Simulation summary

Calculations on indium-doped diamond (Fd-3m, 1.56% of C sites substituted, 2.8×10²¹ cm⁻³) (periodic array of neutral dopants, at the undoped r2SCAN lattice, no spin-orbit coupling) with LAK on r2SCAN geometries (remark: not checked against measurements; the valence band edge is ill-defined) yield a calculated mean energy of the minority-spin In p level in the gap (above the valence band edge) of 0.91 eV, a calculated bottom of the minority-spin In p level in the gap (above the valence band edge) of 0.43 eV, a calculated top of the minority-spin In p level in the gap (above the valence band edge) of 1.18 eV, a filling of the minority-spin In p level in the gap of 76 % and a share on In of the minority-spin In p level in the gap of 28 %.